- SrV4O9 in P4/n: r²SCAN+U formation energy -2.65 eV per atom
- Gd3BiO3 in C2/m: a test of r²SCAN's magnetic order (no splitting calculated) (remark: not an altermagnet) mean altermagnetic splitting in HSE06 0.000 eV
- MnP2O7 in P63/m: r²SCAN+U calculated band gap 2.44 eV
- CdInAsS in R3m: HSE06 calculated least direct gap 0.92 eV, calculated band gap with spin-orbit coupling 0.79 eV